Calculated properties

| Formula | Space group | System | Method | Remark | Enthalpy of formation [eV/atom] |
|---|---|---|---|---|---|
| NaMg₄LaBi₄ | P2/m, monoclinic | - | PBEsol+D3(BJ) | doubtful: it includes the strain energy of another functional's geometry | -0.5 |
| W₂TeO₉ | Cmmm, orthorhombic | - | GGA-PBE | doubtful: it includes the strain energy of another functional's geometry | -1.7 |
| Zr₄GeP₇ | Pm, monoclinic | - | GGA-PBEsol | - | -1.0 |
| ordered Hf₀.₂₅Zr₀.₇₅O₂ | P4̄2m, tetragonal | - | GGA-PBEsol | doubtful: it includes the strain energy of another functional's geometry | -3.5 |
| ZrTi6N7 | R-3m | - | GGA-PBE | - | -1.7 |
| HfTa₂N₃ | P3̄m1, trigonal | - | GGA-PBE | - | -1.2 |
| TiSn2S3Se3 | - | sheet | PET-MAD-S 1.6+D3(BJ) (machine-learned potential) | - | -0.7 |
| Y₂TeO₆ | R3̄, rhombohedral | - | GGA-PBEsol | - | -2.5 |
| Sn₂Ta₂O₇ | Fd3̄m, cubic | - | RPBE | doubtful: it includes the strain energy of another functional's geometry | -2.1 |
| Sn₂GeSi₃N₈ | Pm, monoclinic | - | SevenNet-l3i5 (machine-learned potential) | - | -0.4 |
| Ti₃S₅Te | - | sheet | GGA-PBE | - | -1.2 |
| YIn₂AlN₄ | I4̄m2, tetragonal | - | PET-MAD-S 1.6 (machine-learned potential) | - | -0.7 |
| Sc2C2IBr | - | sheet | MACE-MPA-0 (machine-learned potential) | - | -1.0 |
| Cd₃SeTe₂ | P6₃mc, hexagonal | - | WC | doubtful: it includes the strain energy of another functional's geometry | -0.4 |
| Pb₂ZrSnO₆ | I4mm, tetragonal | - | GGA-PBE | doubtful: it includes the strain energy of another functional's geometry | -1.9 |
| SnSi3O8 | Immm | - | GGA-PBE | doubtful: it includes the strain energy of another functional's geometry | -2.2 |